Computed values

compound & space group & method & remark & energy of mixing ΔE_mix (reference states: SrBiF5 and CaBiF5, both in space group C2/c) [meV/atom] \\
\hline
ordered Sr0.5Ca0.5BiF5 & C2, no. 5 & PBEsol & doubtful: the cell and its end members may not have kept one structure & 2.066 \\